| formula | case | functional | remark | removal energy (at the easiest site found, with any ligands taken from the surface) [eV] |
|---|---|---|---|---|
| initially bare anatase TiO2(101), after adsorbing 2.6 HBr per nm² | removal of one surface atom as H2O(g), 1.16 nm² cell | r²SCAN+rVV10 | not checked against measurements; an upper bound | 1.45 |